1. YGa3 (P63/mmc): DFT-r2SCAN bare conduction-electron plasma energy Ep 4.60 eV, minimum Drude plasma frequency over polarization directions 3.57 eV, lowest-energy plasmon 14.18 eV, −ε′/ε″ (633 nm) 0.18, total solar absorptance of an opaque surface 34 %, daylight transmission at 10 nm thickness 11 %
2. ordered SrAu3In0.5Al0.5 (C2/m, No. 12): DFT-r2SCAN bare conduction-electron plasma energy Ep 4.05 eV, minimum Drude plasma frequency over polarization directions 3.09 eV, −ε′/ε″ (633 nm) 0.71, total solar absorptance of an opaque surface 31 %, daylight transmission at 10 nm thickness 32 %, hyperbolic window width 0.00 eV
3. Ag3Bi4O12 (Im-3, No. 204): DFT-r2SCAN bare conduction-electron plasma energy Ep 1.93 eV, total solar absorptance of an opaque surface 64 %, daylight transmission at 10 nm thickness 59 %, interband ε2 averaged over 800–2500 nm 14
4. Pd2Rh (Immm, No. 71): DFT-r2SCAN bare conduction-electron plasma energy Ep 6.32 eV, minimum Drude plasma frequency over polarization directions 6.04 eV, lowest-energy plasmon 8.10 eV, −ε′/ε″ (633 nm) 0.83, total solar absorptance of an opaque surface 24 %, daylight transmission at 10 nm thickness 16 %
5. InMg5Pd6 (Immm, No. 71): DFT-r2SCAN bare conduction-electron plasma energy Ep 6.64 eV, minimum Drude plasma frequency over polarization directions 6.15 eV, lowest-energy plasmon 12.29 eV, −ε′/ε″ (633 nm) 1.4, total solar absorptance of an opaque surface 24 %, daylight transmission at 10 nm thickness 48 %
6. BHf6P2 (P-62m, No. 189): DFT-r2SCAN bare conduction-electron plasma energy Ep 2.70 eV, minimum Drude plasma frequency over polarization directions 1.54 eV, lowest-energy plasmon 19.49 eV, total solar absorptance of an opaque surface 45 %, daylight transmission at 10 nm thickness 17 %, hyperbolic window width 0.16 eV
7. Sr2AgAu4Ge3 (P-4m2): DFT-r2SCAN bare conduction-electron plasma energy Ep 4.45 eV, minimum Drude plasma frequency over polarization directions 3.72 eV, lowest-energy plasmon 12.22 eV, total solar absorptance of an opaque surface 40 %, daylight transmission at 10 nm thickness 24 %, hyperbolic window width 0.00 eV
8. AuPtY2 (Amm2, No. 38): DFT-r2SCAN bare conduction-electron plasma energy Ep 4.30 eV, minimum Drude plasma frequency over polarization directions 3.43 eV, lowest-energy plasmon 12.17 eV, −ε′/ε″ (633 nm) 0.55, total solar absorptance of an opaque surface 40 %, daylight transmission at 10 nm thickness 42 %